DFT results

Task: estimate the GGA-PBEsol result for a neutral aluminum vacancy in AlMoTi2 (space group Fm-3m) (32 atoms/cell).
Answer: D(E) averaged from about 0.4 eV below to about 0.4 eV above E_F 0.812 states/eV per atom

Q: What does DFT-LDA give for GePd2PtSi3Ti (space group Pm) (remark: doubtful: it includes the strain energy of another functional's geometry)?
A: The mixing energy relative to TiPt3Si3Ge and TiPd3Si3Ge in the Pm structure is 17.68 meV per atom.